Simulation summary

compound & space group & system & functional & remark & result \\
\hline
MgPbSSe & R3m, rhombohedral & uniaxial strain ∥ [0001]: +2.4% & GLLB-SC & - & calculated direct band gap 2.228 eV \\
Mn5Ir & P4/mmm, tetragonal & - & DFT (PBEsol) & doubtful & volume per atom 11.7 Å³/atom \\